Calculated properties

formula  case  functional  remark  result
methylated amorphous SiO$_{2}$ with 2.8 Si-CH$_{3}$/nm² and 1.4 OH/nm² (model of SiOCH)  reaction O-[C3H9Si]* + TiBr4 → O-TiBr3* + [C3H9Si]Br at a full inhibitor layer of (dimethylamino)trimethylsilane (bound by SiMe3(NMe2) + H* → SiC3H9* + C2H7N; 0.7 per nm²), cell footprint 1.45 nm²  ωB97M-V//r2SCAN+rVV10  not checked against measurements; one patch of a glass that a learned potential made; the slab may have a lower form  transition-state energy (relative to the separated reactants) 1.23 eV; activation barrier (from the adsorbed state) 1.80 eV; reaction energy (from the separated reactants to the adsorbed products) -0.37 eV; reaction energy (from the separated reactants to the separated products) -0.06 eV
NH$_{2}$/NH-terminated amorphous Si$_{3}$N$_{4}$ (4.3 NH$_{2}$/nm², 4.3 NH/nm²)  reaction Mo(CO)6 → MoC6O6(NH2)* (in which the surface's Si-N bond parts, with what it took from the surface in brackets) at a full inhibitor layer of HCOOH (bound by HCOOH + NH2* → CHO2* + NH3; 4.3 per nm²), less one molecule per cell,, cell footprint 1.16 nm²  ωB97M-V//r2SCAN+rVV10  not checked against measurements; an unconfirmed saddle; its edge-sharing tetrahedra may be unusually reactive; one patch of a glass that a learned potential made; the slab has a lower form  transition-state energy (relative to the separated reactants) 0.88 eV; activation barrier (from the adsorbed state) 1.60 eV; shift of the transition-state energy by the inhibitor (inhibited less uninhibited surface, each at its best site) -0.28 eV
Ru(0001) (clean surface)  reaction Ru(EtCp)(dmpd) → C14H19Ru* + H* (by C-H scission; Ru(EtCp)(dmpd) = (2,4-dimethylpentadienyl)(ethylcyclopentadienyl)ruthenium) at a full inhibitor layer of bis(dimethylamino)dimethylsilane (bound by SiMe2(NMe2)2 → SiC6H17N2* + ½ H2; 1.9 per nm²), less one molecule per cell,, cell footprint 1.57 nm²  rev-vdW-DF2//r2SCAN+rVV10  not checked against measurements; an unconfirmed saddle  transition-state energy (relative to the separated reactants) -0.52 eV; activation barrier (from the adsorbed state) 0.56 eV; shift of the transition-state energy by the inhibitor (inhibited less uninhibited surface, each at its best site) 0.64 eV